CdIn$_{4}$Sb$_{4}$S [R3m], (11$\bar{2}$0) slab by RPBE (remark: relaxed again to a volume 9% larger than its try's) → adsorption energy of H by RPBE 0.73 eV
CeRuPN [P4/nmm], (001) surface by RPBE → adsorption energy of H by RPBE 0.06 eV
Ti6GaC4 [Pmmn], (010) surface, slab: large by RPBE → adsorption energy of H by RPBE -1.24 eV, adsorption energy of N by RPBE -2.55 eV, adsorption energy of H less that of N by RPBE 1.314 eV
Ti3MnB4 [Pmmm], (001) surface by RPBE → adsorption energy of H by RPBE -0.588 eV, adsorption energy of CO by RPBE -3.16 eV, adsorption energy of H less that of CO by RPBE 2.57 eV
Zr$_{3}$SiO [Cmcm], (110) slab, slab: large by RPBE → adsorption energy of H by RPBE -1.207 eV
Ta$_{3}$Ge [P4$_{2}$/n], (110) slab by RPBE → adsorption energy of H by RPBE -0.77 eV, adsorption energy of OH by RPBE -1.493 eV, adsorption energy of H less that of OH by RPBE 0.72 eV
ScPd2Sn2 [Pmmn] by RPBE (remark: −0.16 eV and +0.20 eV on other faces) → adsorption energy of H by RPBE -0.33 eV
Zr$_{6}$ON [R32] by RPBE → adsorption energy of H by RPBE -1.041 eV
La2Te4U [I-42d], (112) face by RPBE → adsorption energy of H by RPBE -0.29 eV, adsorption energy of Cl by RPBE -2.29 eV, adsorption energy of H less that of Cl by RPBE 2.00 eV
Hf$_{5}$Si$_{3}$ [P6$_{3}$/mcm], (10$\bar{1}$0) slab, slab: large by RPBE → adsorption energy of H by RPBE -1.07 eV
NbSe$_{4}$ [P4/mcc], (110) slab by RPBE → adsorption energy of H by RPBE -0.13 eV
ScIn$_{2}$ [Cmmm], (131) slab by RPBE → adsorption energy of H by RPBE -0.45 eV, adsorption energy of OH by RPBE -1.59 eV, adsorption energy of H less that of OH by RPBE 1.13 eV
Zr$_{4}$SiC$_{2}$ [P6$_{3}$/mmc], (0001) slab, slab: large by RPBE → adsorption energy of H by RPBE -1.25 eV, adsorption energy of N by RPBE -2.48 eV, adsorption energy of H less that of N by RPBE 1.233 eV
C14 MoFe$_{2}$, (10$\bar{1}$0) slab by RPBE → adsorption energy of H by RPBE -0.76 eV, adsorption energy of OH by RPBE -1.075 eV, adsorption energy of H less that of OH by RPBE 0.32 eV
BaTaO3 [Pm-3m], (100) surface by RPBE → adsorption energy of H by RPBE -1.42 eV
ScFeCo$_{2}$ [R$\bar{3}$m], (0001) slab by RPBE → adsorption energy of H by RPBE -0.55 eV, adsorption energy of S by RPBE -2.79 eV, adsorption energy of H less that of S by RPBE 2.25 eV
GaMo4S8 [F-43m], (100) surface by RPBE → adsorption energy of H by RPBE 0.36 eV
MnFeGa [Pnma], (210) slab by RPBE → adsorption energy of H by RPBE -0.62 eV, adsorption energy of OH by RPBE -0.43 eV, adsorption energy of H less that of OH by RPBE -0.19 eV
MnPt4 [I4/m], (121) surface by RPBE → adsorption energy of H by RPBE -0.40 eV, adsorption energy of OH by RPBE 0.47 eV, adsorption energy of H less that of OH by RPBE -0.87 eV
merenskyite (PdTe$_{2}$), (0001) slab by RPBE → adsorption energy of H by RPBE 0.56 eV
Pt$_{5}$Se$_{8}$ [F$\bar{4}$3m] by RPBE → adsorption energy of H by RPBE -0.226 eV
LuGa$_{2}$ [Cmmm], (010) slab by RPBE → adsorption energy of H by RPBE -0.10 eV, adsorption energy of OH by RPBE -1.13 eV, adsorption energy of H less that of OH by RPBE 1.03 eV
YCu$_{4}$Ge$_{2}$ [P4$_{2}$/mnm] by RPBE → adsorption energy of H by RPBE -0.208 eV, adsorption energy of CO by RPBE -0.63 eV, adsorption energy of H less that of CO by RPBE 0.42 eV
CdAs$_{2}$ [P2$_{1}$/c], (100) slab by RPBE (remark: relaxed again to a volume 10% larger than its try's) → adsorption energy of H by RPBE 0.82 eV
PdGeSb [Pbca], (001) slab by RPBE → adsorption energy of H by RPBE 0.19 eV
ZnInGeAs$_{3}$ [Cm] by RPBE (remark: −0.27 eV on another face) → adsorption energy of H by RPBE 0.21 eV
W$_{3}$NiB$_{3}$ [Cmcm] by RPBE → adsorption energy of H by RPBE -0.75 eV
Zr$_{3}$Ru$_{5}$Si$_{2}$ [P4/mbm], (110) slab, slab: large by RPBE → adsorption energy of H by RPBE -0.836 eV
ZrGa$_{8}$C$_{7}$ [R$\bar{3}$m], (0001) slab by RPBE → adsorption energy of H by RPBE 0.32 eV
CrAs [P6$_{3}$/mmc], (10$\bar{1}$0) slab by RPBE → adsorption energy of H by RPBE -0.50 eV, adsorption energy of OH by RPBE -1.03 eV, adsorption energy of H less that of OH by RPBE 0.53 eV
FePd$_{6}$Au [Fm$\bar{3}$m], (111) slab by RPBE → adsorption energy of H by RPBE -0.46 eV, adsorption energy of S by RPBE -1.33 eV, adsorption energy of H less that of S by RPBE 0.87 eV
WMo [Fd$\bar{3}$m], (110) slab by RPBE → adsorption energy of H by RPBE -0.63 eV, adsorption energy of N by RPBE -1.56 eV, adsorption energy of H less that of N by RPBE 0.92 eV